Simulation summary

ordered Hg0.5Zn0.5Te0.5Se0.5 (02-21) surface (R3m)
functional: r2SCAN+rVV10
E_surf: 0.5 J m⁻²

intermetallic Sc4MgIn3 (221) surface (Pmma)
functional: r2SCAN
E_surf: 1.1 J m⁻²

OSb2Te2 (P4/nmm)
functional: HSE06+D3
ρ_calc: 6.96 g/cm3
energy relative to competing phases: 194 meV per atom

Fe2P-type GePd2
functional: r2SCAN+rVV10, from the optical spectrum
ω_p,intra: 4.89 eV

Mn2V3O8 (C2/m)
functional: r2SCAN+rVV10
modulus of rigidity (G): 55 GPa
tensile modulus: 148 GPa

GeSe4Zn2 (I-4)
functional: HSE06
ΔH_f: -0.6 eV/atom

orthorhombic Mo2O8Zr
functional: r2SCANh
calculated minimum vertical gap between the valence and conduction bands: 4.65 eV
calculated electronic band gap E_g with SOC included: 4.50 eV
ρ_calc: 3.45 g/cm3
energy relative to competing phases: 6 meV per atom
observed: Mo2O8Zr (monoclinic, C2/c): density = 4.771 g/cm³ (powder, X-ray density, X-ray diffraction)

Hg4BeIn2Te8 (I-4m2)
functional: r2SCAN+rVV10
modulus of rigidity (G): 16 GPa
tensile modulus: 41 GPa

Li2(OH)I (Pnma), (101) surface
functional: r2SCAN+rVV10
ionization potential (IP): 6.5 eV

Tm5Sb2 (thulium antimonide) (Cmcm), (010) facet
functional: r2SCAN+rVV10
E_surf: 1.0 J m⁻²

ordered InSb0.5As0.5 (100) surface (P-4m2)
functional: r2SCAN+rVV10
E_surf: 0.6 J m⁻²

intermetallic CaTa2Ru3 (P4/mmm)
functional: the bands' velocities (r2SCAN, with PBEsol's spin-orbit correction)
Drude plasma frequency calculated with r2SCAN: 2.01 eV

La3CuCl3 (lanthanum copper chloride) (I4132)
functional: r2SCAN+rVV10
remark: the magnetic order is undecided
maximum local moment m_max: 0.06 Bohr magnetons
saturation magnetization: 0.04 T
absolute spin polarisation at the Fermi level: 4 %
energetic preference for ferromagnetism over the lowest-lying alternative ordering: 0.0 meV per magnetic atom

Bi3OTe3 (21-31) surface (P63/m)
functional: r2SCAN+rVV10
E_surf: 0.4 J m⁻²

Hg2CdTe3 (mercury cadmium telluride) (Cc), temperature: 300, mass of: Cd, mass: 200.6
functional: Boltzmann equation in r2SCAN+rVV10, with Cd's mass set to 200.6
remark: without scattering by electrons
r2SCAN lattice thermal conductivity κ_lat in the b direction at room temperature from the Boltzmann transport equation with one element's mass altered: 0.62 W/(m K)
lattice thermal conductivity along the c axis at room temperature (BTE, r2SCAN, one element's mass modified): 0.68 W/(m K)

AgZn2GaO4 (I-42m)
functional: HSE06, with r2SCAN's spin-orbit correction
calculated absorber energy bandgap (E_g) in the photodiode: 1.60 eV

G-phase Al16Ni7Ti6 (100) surface, without spin polarization
functional: r2SCAN
E_surf: 2.1 J m⁻²

MgSc2O4 (magnesium scandium oxide) (Fd-3m)
functional: Boltzmann equation in the hybrid HSE06
off-diagonal fraction κ_OD/κ_L at room temperature from phonon Boltzmann transport at the HSE06 level: 2.93 %
κ_L,max/κ_L,min at room temperature (HSE06, BTE): 1.00
phonon thermal conductivity κ_ph at room temperature in the direction of poorest heat conduction, calculated with HSE06: 23.16 W/(m K)
avg. phonon linewidth/frequency (300 K, BTE, HSE06): 1.10 %
direction-averaged lattice thermal conductivity κ_lat at room temperature from the HSE06 phonon BTE: 23.16 W/(m K)

NdFe2P2 (I4/mmm)
functional: r2SCAN+DMFT at 600 K with a fixed double counting
change in resistivity ρ on lowering the assumed scattering rate from Γ to Γ/10: 79 %

Hf3Te (I-4)
functional: r2SCAN
modulus of rigidity (G): 44 GPa
tensile modulus: 118 GPa

Y3Co13B2 (yttrium cobalt boride) (P6/mmm)
functional: r2SCAN
calculated electronic band gap: 0.0 eV

intermetallic Fe6Co (R-3m)
functional: r2SCAN
ρ_calc: 8.13 g/cm3
energy relative to competing phases: 7 meV per atom
atomization energy per atom: 4.74 eV/atom
density of states at the Fermi level: 0.59 per eV per atom

VS2Br2 (P-1)
functional: r2SCAN+rVV10
magnetic moment: 0.0 Bohr magnetons per atom

GeNa4O4 (P-1)
functional: r2SCAN
ρ_calc: 3.14 g/cm3
energy relative to competing phases: -123 meV per atom
atomization energy per atom: 4.05 eV/atom